* Na4NpO4(OH)3·2H2O (space group P-1, no. 2): r²SCAN shifted to the HSE06 gap refractive index n (λ → ∞) 1.65, high-frequency dielectric constant 2.71, refractive index n (λ = 589 nm) 1.67, Δn(λ → ∞) 0.154, double refraction for 589 nm light 0.168, Vd 30
* LiBi3S5 (lithium bismuth sulfide) (space group C2/m, no. 12): r2SCAN hole effective mass at 12° from the normal to the ab plane 0.55 m_e, b-axis hole effective mass 0.92 m_e, effective hole mass along a direction 12° from the a axis 1.4 m_e
* La2RhSi3 (space group Fmmm): r2SCAN interband imaginary permittivity ε″ at 0.5 eV 49, interband imaginary permittivity ε″ at 0.75 eV 35, interband imaginary permittivity ε″ at 1 eV 23, interband imaginary permittivity ε″ at 1.25 eV 17, interband imaginary permittivity ε″ at 1.5 eV 17, interband imaginary permittivity ε″ at 2 eV 19
* SrScCmO4 (space group Cmc21): r2SCAN avg. Bader charge (Sr) 1.58 e, avg. Bader charge (Sc) 2.04 e, average QTAIM charge on Cm 2.05 e, avg. Bader charge (O) -1.42 e
* C4H12Br4PtS2 (space group P21/c, no. 14): r²SCAN+rVV10 avg. Bader charge (Pt) 0.61 e, avg. Bader charge (C) -0.16 e, avg. Bader charge (H) 0.09 e, avg. Bader charge (S) 0.19 e, avg. Bader charge (Br) -0.35 e
* WB2 (tungsten boride) (space group R-3m, no. 166): r2SCAN real part ε1 of the complex permittivity for 633 nm light -2.7, imaginary part of the relative permittivity at 633 nm 14
* C12H10HgSe2 (space group P21/c, no. 14): r²SCAN+rVV10 EFG Vzz (Se) -44.8 ×10²¹ V/m², Se quadrupolar asymmetry parameter ηQ 0.59
* UOs3B2 (uranium osmium boride) (space group P6/mmm, no. 191): r2SCAN minimum Os–B interatomic distance 2.18 angstrom, distance between nearest uranium atoms 2.98 angstrom
* Ti3TaC4 (titanium tantalum carbide) (space group Cmmm, no. 65): r2SCAN average Bader volume per Ti atom 7.8 Å^3, average Bader volume per Ta atom 10.4 Å^3, average Bader volume per C atom 12.3 Å^3
* CaYbAsBr (space group R3m, no. 160): r²SCAN+rVV10 EFG Vzz (Ca) 1.53 ×10²¹ V/m², Ca quadrupolar asymmetry parameter ηQ 0.00, Ca quadrupolar coupling constant CQ (absolute value) 1.51 MHz, highest-frequency Ca NQR line 0.323 MHz, EFG Vzz (As) 3.83 ×10²¹ V/m², As quadrupolar asymmetry parameter ηQ 0.00
* Y7ScO12 (yttrium scandium oxide) (space group C2/c, no. 15): GW (G0W0@r²SCAN) calculated band gap 6.11 eV
* Th(SO4)(TeO3) (space group P21/c, no. 14): r²SCAN+rVV10 shifted to the HSE06 gap direct optical absorption onset E_onset at 1 μm⁻¹ 5.91 eV, calculated blueshift of the absorption onset from the bandgap 0.01 eV, direct optical absorption onset E_onset at 10 μm⁻¹ 5.96 eV, absorption coefficient at 589 nm from direct transitions 0.00 per μm, limiting efficiency of a 0.5-micrometre-thick solar cell based on the direct absorption spectrum 0.0 %